DFT results

Crystal & Space group & Case & Functional & Remark & Total energy referenced to the ferromagnetically initialised calculation [meV per V atom] \\
\hline
tetragonal perovskite PbVO$_3$ & - & treated as non-magnetic & PBE+D3(BJ) & doubtful & -86.61 \\
LiLaVAs$_2$ & Pmmm, no. 47 & AFM, alternating (100) planes & WC & doubtful: it includes the strain energy of another functional's geometry & 68.02 \\
VNbO$_4$ & P$\bar{4}$2$_1$m, no. 113 & treated as non-magnetic & AM05 & doubtful: it includes the strain energy of another functional's geometry & 229.5 \\
HfWV$_2$O$_8$ & Cmmm, no. 65 & AFM, alternating (001) planes & DFT-LDA & doubtful: it includes the strain energy of another functional's geometry & 88.06 \\
LiVF4 & I41/a & no spin & DFT (PBEsol) & - & 906.3 \\
corundum-type vanadium sesquioxide & - & treated as non-magnetic & r2SCAN meta-GGA & doubtful: it includes the strain energy of another functional's geometry & 410.8 \\
VSi$_5$C$_6$ & P3m1, no. 156 & AFM, alternating (10$\bar{1}$0) planes & DFT-LDA & doubtful: it includes the strain energy of another functional's geometry & -1.82 \\
ordered WVSe$_{1.5}$Te$_{2.5}$ & P3m1, no. 156 & treated as non-magnetic & DFT (PBEsol) & doubtful: it includes the strain energy of another functional's geometry & 42.94 \\
vanadium dioxide & I4/m, no. 87 & treated as non-magnetic & DFT (PBE) & - & 172.4 \\
HfVO$_4$ & I$\bar{4}$m2, no. 119 & treated as non-magnetic & RPBE & doubtful: it includes the strain energy of another functional's geometry & 219.9 \\
V3InO6 & R3 & no spin & r2SCAN meta-GGA & doubtful: it includes the strain energy of another functional's geometry & 215.3 \\
HfNbV$_2$O$_8$ & C2/m, no. 12 & treated as non-magnetic & DFT (PBE) & - & 349.2 \\
ordered VTa$_{0.5}$Nb$_{0.5}$O$_4$ & Pm, no. 6 & AFM, alternating (010) planes & r²SCAN+rVV10 & doubtful: it includes the strain energy of another functional's geometry & 211.3 \\
WVO$_4$ & Cmmm, no. 65 & AFM, alternating (110) planes & r2SCAN meta-GGA & doubtful: it includes the strain energy of another functional's geometry & -7.73 \\
V3Se4 & C2/m & no spin & vdW-DF-cx & doubtful: it includes the strain energy of another functional's geometry & 94.71 \\
V$_6$GaSn & Pm$\bar{3}$, no. 200 & treated as non-magnetic & DFT-LDA & doubtful: it includes the strain energy of another functional's geometry & -0.40 \\